Simulation summary

| Compound | Symmetry | Case | experiment | Method | Remark | Result |
|---|---|---|---|---|---|---|
| 3R graphite (C) | - | - | a = 2.461, c = 10.064 Å (β graphite); C (phase not stated): density = 3.5 g/cm³ (293 K, higher of two allotrope values) | r2SCAN+rVV10 | - | a-axis length 2.457 Å; lattice parameter c 10.03 Å; density 2.283 g/cm³; mean NN distance 1.419 Å; minimum first-shell distance around C 1.419 Å; longest C bond length in the first coordination shell 1.419 Å |
| CoFe | R-3m | - | CoFe (phase not stated): saturation moment per atom = 2.4 μB (293 K) | optB86b-vdW+SOC | - | magnetic moment per atom 1.96 μ_B/atom |
| Ti6CuRhPt4 | Fmmm, no. 69 | - | - | r2SCAN | - | a-axis length 5.619 Å; b-axis length 5.620 Å; lattice parameter c 22.73 Å; density 11.42 g/cm³; mean NN distance 2.726 Å |
| Ni3Fe | Pmmn, no. 59 | ε_biax = -3% in the (001) plane | - | AM05 | doubtful: the average over energy may be far from the value at the Fermi level itself, and can even change the other way | density of states N(E) averaged over approximately EF ± 0.2 eV 0.792 states/eV per atom |